First-principles data

Calculations on ZrTi2Se6 [C2/m] with r2SCAN+rVV10 yield a volume-normalized absorption cross section of a small nanosphere in water (400–700 nm) of 16 μm²/μm³ and a volume-normalized absorption cross section of a small nanosphere in water (700–1350 nm) of 2.8 μm²/μm³. Calculations on AuCa₅Pt₄ [No. 123] with DFT-r2SCAN yield a volume-normalized absorption cross section of a small nanosphere in water (400–700 nm) of 30 μm²/μm³ and a volume-normalized absorption cross section of a small nanosphere in water (700–1350 nm) of 3.0 μm²/μm³. Calculations on Pt₂Th [No. 139] with DFT-r2SCAN yield a volume-normalized absorption cross section of a small nanosphere in water (400–700 nm) of 9.2 μm²/μm³ and a volume-normalized absorption cross section of a small nanosphere in water (700–1350 nm) of 5.6 μm²/μm³. Calculations on Pd₉Sc₂Sr [No. 166] with DFT-r2SCAN yield a volume-normalized absorption cross section of a small nanosphere in water (400–700 nm) of 16 μm²/μm³ and a volume-normalized absorption cross section of a small nanosphere in water (700–1350 nm) of 4.3 μm²/μm³. With DFT-r2SCAN, we obtain for Al₃CuSc₄ [No. 123] a volume-normalized absorption cross section of a small nanosphere in water (400–700 nm) of 16 μm²/μm³ and a volume-normalized absorption cross section of a small nanosphere in water (700–1350 nm) of 5.1 μm²/μm³. Calculations on Ba₃Bi₄In₄ [No. 71] with r2SCAN+rVV10 yield a volume-normalized absorption cross section of a small nanosphere in water (400–700 nm) of 14 μm²/μm³ and a volume-normalized absorption cross section of a small nanosphere in water (700–1350 nm) of 5.4 μm²/μm³. With DFT-r2SCAN, we obtain for BGe₃Tb₅ [No. 193] a volume-normalized absorption cross section of a small nanosphere in water (400–700 nm) of 17 μm²/μm³ and a volume-normalized absorption cross section of a small nanosphere in water (700–1350 nm) of 6.9 μm²/μm³. With DFT-r2SCAN, we obtain for Sc2AgZn3 [Fmmm] a volume-normalized absorption cross section of a small nanosphere in water (400–700 nm) of 25 μm²/μm³ and a volume-normalized absorption cross section of a small nanosphere in water (700–1350 nm) of 6.0 μm²/μm³. Calculations on InRh₂Ta [No. 47] with DFT-r2SCAN yield a volume-normalized absorption cross section of a small nanosphere in water (400–700 nm) of 13 μm²/μm³ and a volume-normalized absorption cross section of a small nanosphere in water (700–1350 nm) of 6.8 μm²/μm³. Calculations on BiMg₂Pt [No. 123] with DFT-r2SCAN yield a volume-normalized absorption cross section of a small nanosphere in water (400–700 nm) of 22 μm²/μm³ and a volume-normalized absorption cross section of a small nanosphere in water (700–1350 nm) of 2.3 μm²/μm³. With DFT-r2SCAN, we obtain for Pt2ZnAl3 [Pmc21] a volume-normalized absorption cross section of a small nanosphere in water (400–700 nm) of 12 μm²/μm³ and a volume-normalized absorption cross section of a small nanosphere in water (700–1350 nm) of 6.4 μm²/μm³. Calculations on Ag₅CaGa₇ [No. 44] with DFT-r2SCAN yield a volume-normalized absorption cross section of a small nanosphere in water (400–700 nm) of 11 μm²/μm³ and a volume-normalized absorption cross section of a small nanosphere in water (700–1350 nm) of 2.6 μm²/μm³. Calculations on Sc4ZnIn3 [P4/mmm] with DFT-r2SCAN yield a volume-normalized absorption cross section of a small nanosphere in water (400–700 nm) of 15 μm²/μm³ and a volume-normalized absorption cross section of a small nanosphere in water (700–1350 nm) of 5.0 μm²/μm³. With DFT-r2SCAN, we obtain for Ag₃CaZn₂ [No. 63] a volume-normalized absorption cross section of a small nanosphere in water (400–700 nm) of 21 μm²/μm³ and a volume-normalized absorption cross section of a small nanosphere in water (700–1350 nm) of 3.5 μm²/μm³. With DFT-r2SCAN, we obtain for Ga₂Ni₂Sc [No. 139] a volume-normalized absorption cross section of a small nanosphere in water (400–700 nm) of 20 μm²/μm³ and a volume-normalized absorption cross section of a small nanosphere in water (700–1350 nm) of 6.3 μm²/μm³. Calculations on Cu₄Ga₆La [No. 187] with DFT-r2SCAN yield a volume-normalized absorption cross section of a small nanosphere in water (400–700 nm) of 11 μm²/μm³ and a volume-normalized absorption cross section of a small nanosphere in water (700–1350 nm) of 3.0 μm²/μm³. Calculations on Ag₃AlZn₃ [No. 176] with DFT-r2SCAN yield a volume-normalized absorption cross section of a small nanosphere in water (400–700 nm) of 13 μm²/μm³ and a volume-normalized absorption cross section of a small nanosphere in water (700–1350 nm) of 3.6 μm²/μm³. Calculations on Ga₇Sc [No. 225] with DFT-r2SCAN yield a volume-normalized absorption cross section of a small nanosphere in water (400–700 nm) of 6.3 μm²/μm³ and a volume-normalized absorption cross section of a small nanosphere in water (700–1350 nm) of 1.3 μm²/μm³. Calculations on GeInPt₂Sr [No. 11] with DFT-r2SCAN yield a volume-normalized absorption cross section of a small nanosphere in water (400–700 nm) of 26 μm²/μm³ and a volume-normalized absorption cross section of a small nanosphere in water (700–1350 nm) of 5.8 μm²/μm³. With DFT-r2SCAN, we obtain for Y4RhAl12 [Im-3m] a volume-normalized absorption cross section of a small nanosphere in water (400–700 nm) of 12 μm²/μm³ and a volume-normalized absorption cross section of a small nanosphere in water (700–1350 nm) of 4.8 μm²/μm³. Calculations on ordered YIn₀.₅Ga₁.₅ [No. 69] with DFT-r2SCAN yield a volume-normalized absorption cross section of a small nanosphere in water (400–700 nm) of 14 μm²/μm³ and a volume-normalized absorption cross section of a small nanosphere in water (700–1350 nm) of 6.3 μm²/μm³. With DFT-r2SCAN, we obtain for Au₆HfNb₂ [No. 166] a volume-normalized absorption cross section of a small nanosphere in water (400–700 nm) of 12 μm²/μm³ and a volume-normalized absorption cross section of a small nanosphere in water (700–1350 nm) of 2.9 μm²/μm³. Calculations on Au₆CaMg [No. 123] with DFT-r2SCAN yield a volume-normalized absorption cross section of a small nanosphere in water (400–700 nm) of 30 μm²/μm³ and a volume-normalized absorption cross section of a small nanosphere in water (700–1350 nm) of 2.1 μm²/μm³. With DFT-r2SCAN, we obtain for LaMgSn [No. 194] a volume-normalized absorption cross section of a small nanosphere in water (400–700 nm) of 14 μm²/μm³ and a volume-normalized absorption cross section of a small nanosphere in water (700–1350 nm) of 6.0 μm²/μm³. With DFT-r2SCAN, we obtain for HfTiMoAl [P4mm] a volume-normalized absorption cross section of a small nanosphere in water (400–700 nm) of 9.4 μm²/μm³ and a volume-normalized absorption cross section of a small nanosphere in water (700–1350 nm) of 4.5 μm²/μm³. With DFT-r2SCAN, we obtain for Al₅Rh [No. 51] a volume-normalized absorption cross section of a small nanosphere in water (400–700 nm) of 9.3 μm²/μm³ and a volume-normalized absorption cross section of a small nanosphere in water (700–1350 nm) of 3.2 μm²/μm³. With DFT-r2SCAN, we obtain for Nb₃Rh [No. 225] a volume-normalized absorption cross section of a small nanosphere in water (400–700 nm) of 8.3 μm²/μm³ and a volume-normalized absorption cross section of a small nanosphere in water (700–1350 nm) of 1.8 μm²/μm³. With DFT-r2SCAN, we obtain for Ca₄N₈Ta₃Ti [No. 166] a volume-normalized absorption cross section of a small nanosphere in water (400–700 nm) of 11 μm²/μm³ and a volume-normalized absorption cross section of a small nanosphere in water (700–1350 nm) of 23 μm²/μm³. With DFT-r2SCAN, we obtain for PrCu2In [Fm-3m] a volume-normalized absorption cross section of a small nanosphere in water (400–700 nm) of 15 μm²/μm³ and a volume-normalized absorption cross section of a small nanosphere in water (700–1350 nm) of 6.7 μm²/μm³. With DFT-r2SCAN, we obtain for BaGe3 [I4/mmm] a volume-normalized absorption cross section of a small nanosphere in water (400–700 nm) of 14 μm²/μm³ and a volume-normalized absorption cross section of a small nanosphere in water (700–1350 nm) of 3.6 μm²/μm³. Calculations on Ga₂La₂Pt₃ [No. 63] with DFT-r2SCAN yield a volume-normalized absorption cross section of a small nanosphere in water (400–700 nm) of 14 μm²/μm³ and a volume-normalized absorption cross section of a small nanosphere in water (700–1350 nm) of 6.6 μm²/μm³. With DFT-r2SCAN, we obtain for ordered SrAu₂Sn₀.₅Si₁.₅ [No. 115] a volume-normalized absorption cross section of a small nanosphere in water (400–700 nm) of 21 μm²/μm³ and a volume-normalized absorption cross section of a small nanosphere in water (700–1350 nm) of 6.9 μm²/μm³.